| Compound | Symmetry | System | Functional | Remark | Result |
|---|---|---|---|---|---|
| AgCrTiS4 | I212121 | As substituting for S (next to 1 Ag, 2 Cr and 1 Ti), 1 in 16 | SevenNet-0 (machine-learned potential) | doubtful | substitution energy E_sub 1.31 eV |
| (11-20) rhombohedral CoNi3Pd3 surface | R3m | 6.5 Å thick | PBEsol | - | E_vac − E_F 4.68 eV |
| (1 1 0) tetragonal GaZn4Zr5 surface | P4/mmm | 4.4 Å thick | HSE06 | - | E_vac − E_F 3.61 eV |
| (1 1 1) cubic NiRh3 surface | Pm-3m | 4.3 Å thick | LDA | doubtful: it includes the strain energy of another functional's geometry | surface energy per unit area 2.60 J m⁻² |